DFT results

Within DFT (PBEsol), Cl replacing Si at the (111) twin boundary in NiSi with the MnP structure (one impurity atom per 1.14 nm²) (remark: not checked against measurements) is found to have a minimum segregation energy over all sites, relative to a substitutional site in bulk NiSi (negative if bound) of -0.61 eV.